| Compound | Case | Method | Remark | Result |
|---|---|---|---|---|
| Si(100)-(2×1), with one H on each dimer atom | reaction Si-H* + Si(nPr)Cl3 → Si-Si(nPr)Cl2* + HCl (ligand exchange on a hydrogen-ended surface), 1.18 nm² cell | transition-state theory on r²SCAN+rVV10 | not checked against measurements; another reaction may be faster | log10 of the surface reaction rate constant in s⁻¹, starting from the adsorbed state, at 300 °C -3.3; log10 of the surface reaction rate constant in s⁻¹, starting from the adsorbed state, at 400 °C -1.0 |
| Ge(111) surface covered with adsorbed hydrogen | reaction Cl(g) + H* → HCl(g) (abstraction by a radical) at a surface Ge atom, 1.25 nm² supercell | transition-state theory on HSE06-D3(BJ)//r²SCAN+rVV10 | r2SCAN+rVV10 missed its lab check on barriers | log10 of the surface reaction rate constant in s⁻¹, starting from the adsorbed state, at 300 °C 9.9; log10 of the surface reaction rate constant in s⁻¹, starting from the adsorbed state, at 400 °C 10.4; log10 of the surface reaction rate constant in s⁻¹, starting from the adsorbed state, at 500 °C 10.9 |
| Ge(111) surface with each topmost Ge atom bonded to one H atom | etch step (*Ge)3GeH + H2O(g) + NH3(g) → (*Ge)3Ge(OH) + H2(g) + NH3(g) (H2O replacing H, with NH3 as the proton's relay), cell area 1.25 nm² | transition-state theory on r²SCAN+rVV10 | this method missed its lab check on barriers | log10 k (k in s⁻¹, reaction from the adsorbed state, 25 °C) -10.0; log10 k (k in s⁻¹, reaction from the adsorbed state, 250 °C) -1.3; log10 k (k in s⁻¹, reaction from the adsorbed state, 600 °C) 3.3 |
| α-cristobalite SiO2(101) terminated by 4.9 non-geminal single silanol groups per nm² | reaction O-SiPh(OMe)2* + H2O → O-SiPh(OH)(OMe)* + MeOH (co-reactant's ligand exchange; following O-H* + SiPh(OMe)3 → O-SiPh(OMe)2* + MeOH; the grafted Si is bonded to one O of the surface), 1.63 nm² supercell | transition-state theory on HSE06-D3(BJ)//r²SCAN+rVV10 | r2SCAN+rVV10 missed its lab check on barriers; a higher saddle may lie on the way | log10 of the surface reaction rate constant in s⁻¹, starting from the adsorbed state, at 300 °C -0.5; log10 of the surface reaction rate constant in s⁻¹, starting from the adsorbed state, at 400 °C 1.2 |
| otherwise H-covered Si(001)-2×1, with its top two layers of Ge | reaction Cl* + H* → HCl(g) (recombinative desorption) at neighbouring atoms of two dimers in one row (Ge-Cl and Ge-H), 2.36 nm² cell | transition-state theory on r²SCAN+rVV10 | this method missed its lab check on barriers; the products lie above the transition state; the saddle may be that of another motion | common logarithm of the reaction rate constant over the barrier (s⁻¹) at T = 400 °C -1.1; common logarithm of the reaction rate constant over the barrier (s⁻¹) at T = 600 °C 2.5; common logarithm of the reaction rate constant over the barrier (s⁻¹) at T = 800 °C 4.7; common logarithm of the reaction rate constant over the barrier (s⁻¹) at T = 1000 °C 6.3 |
| amorphous Al2O3 with 7.2 OH per nm² | etch step *Al + *OH + HF(g) + H2O(g) → *Al-F + H2O(g) + H2O(g) (HF turning OH into H2O, with H2O as the proton's relay), 1.11 nm² cell | transition-state theory on ωB97M-V//r²SCAN+rVV10 | not checked against measurements; a lower path may exist; one patch of a glass that a learned potential made; the products lie above the transition state; the surface is metastable, as it has a lower form | log10 of the surface reaction rate constant in s⁻¹ at 25 °C, from the adsorbed state 4.5; log10 of the surface reaction rate constant in s⁻¹ at 250 °C, from the adsorbed state 7.9; log10 of the surface reaction rate constant in s⁻¹ at 600 °C, from the adsorbed state 9.7 |
| beta-Si3N4 (0001) surface, 6.0 NH2/nm² + 6.0 NH/nm² | reaction N-BCl2* + NH3 + NH3 → N-BCl(NH2)* + NH3·HCl (co-reactant's ligand exchange; following N-H* + BCl3 → N-BCl2* + HCl; the grafted B is bonded to one NH of the surface), 1.50 nm² supercell | transition-state theory on r²SCAN+rVV10 | this method missed its lab check on barriers; the products lie above the transition state | log10 of the surface reaction rate constant in s⁻¹, starting from the adsorbed state, at 100 °C 8.5; log10 of the surface reaction rate constant in s⁻¹, starting from the adsorbed state, at 200 °C 9.4; log10 of the surface reaction rate constant in s⁻¹, starting from the adsorbed state, at 300 °C 10.0; log10 of the surface reaction rate constant in s⁻¹, starting from the adsorbed state, at 400 °C 10.4 |
| clean AlN(10-10) slab | etch step *NH2 + *NH → *N + NH3(g) (NH3 forming from NH2 and a neighbouring NH; once the site has reacted with 3 HF), 0.93 nm² supercell | transition-state theory on rev-vdW-DF2//r²SCAN+rVV10 | not checked against measurements; the initial surface may have a lower form; the products lie above the transition state | log10(k [s⁻¹]) of the activated step at 25 °C -33.8; log10(k [s⁻¹]) of the activated step at 250 °C -13.5; log10(k [s⁻¹]) of the activated step at 600 °C -2.6 |
| otherwise H-covered Si(001)-2×1 | reaction Ge2H6(g) → GeH3* + GeH3* (dissociative adsorption; GeH3 goes to the Si atom and GeH3 to the C atom) at the two atoms of one dimer (bare Si and bare C), 2.36 nm² cell | transition-state theory on r²SCAN+rVV10 | this method missed its lab check on barriers | log10 of the surface reaction rate constant in s⁻¹, starting from the adsorbed state, at 800 °C 9.7; log10 of the surface reaction rate constant in s⁻¹, starting from the adsorbed state, at 1000 °C 10.1 |
| hydroxylated monoclinic HfO2(-111), with 2.3 terminal OH and 2.3 bridging OH per nm² | reaction O-H* + AlMe2(OiPr) → O-AlMe(OiPr)* + CH4 (first ligand exchange), cell area 1.31 nm² | transition-state theory on r²SCAN+rVV10 | this method missed its lab check on barriers | base-10 logarithm of the forward reaction rate constant (s⁻¹) from the adsorbed complex at 100 °C 5.7; base-10 logarithm of the forward reaction rate constant (s⁻¹) from the adsorbed complex at 200 °C 7.2; base-10 logarithm of the forward reaction rate constant (s⁻¹) from the adsorbed complex at 300 °C 8.3; base-10 logarithm of the forward reaction rate constant (s⁻¹) from the adsorbed complex at 400 °C 9.0 |
| NiAl(110) bearing 1.1 Cl per nm² on the terrace | etch step *AlCl2 + *Cl → AlCl3(g) (the Al is an adatom, and takes Cl from the terrace), 0.92 nm² supercell | transition-state theory on rev-vdW-DF2//r²SCAN+rVV10 | not checked against measurements; a higher saddle may lie on the way; the products lie above the transition state | log10(k [s⁻¹]) of the activated step at 25 °C 9.8; log10(k [s⁻¹]) of the activated step at 250 °C 11.0; log10(k [s⁻¹]) of the activated step at 600 °C 11.7 |